{"formula": "tetragonal Pt3AuZn4(110)", "sg": "No. 123", "case": "4.0 Å film", "xc": "HSE06", "work function [eV]": 4.66}
{"formula": "Al4Ga2PN5", "sg": "C2", "xc": "PBEsol", "remark": "doubtful: the cell and its end members may not have kept one structure", "energy of mixing from Al2GaP3 and Al2GaN3 in the Immm structure [meV/atom]": 220.2}
{"formula": "tetragonal Cs3IrO4", "sg": "No. 139", "xc": "HSE06", "calculated gap between filled and empty levels [eV]": 1.615, "largest spin moment on one atom [μB]": 0.807}
{"formula": "monoclinic Mn3Pd7(100)", "sg": "No. 12", "case": "20.3 Å film", "xc": "PBEsol", "remark": "not the ground state", "density of states within about 0.2 eV of the Fermi level [states/eV per atom]": 0.805, "spin polarisation near the Fermi level [%]": 2.23, "largest spin moment on one atom [μB]": 4.133}
{"formula": "NiCuAl", "sg": "Cmcm", "xc": "PBEsol", "bulk modulus [GPa]": 169}
{"formula": "cubic MnRuNiAl", "sg": "No. 216", "xc": "PBEsol+DMFT", "largest lasting moment of a d shell in the paramagnet [μB]": 3.390, "largest instantaneous moment of a d shell [μB]": 3.591}
{"formula": "tetragonal Fe2PdNi", "sg": "No. 139", "xc": "r2SCAN", "bulk modulus [GPa]": 184}
{"formula": "MnCoNi6", "sg": "C2/m", "case": "neutral O interstitial, 32-atom cell", "xc": "r2SCAN", "density of states within about 0.4 eV of the Fermi level [states/eV per atom]": 0.872, "spin polarisation near the Fermi level [%]": -63.89, "net spin moment of the cell [μB]": 39.12, "largest spin moment on one atom [μB]": 3.571}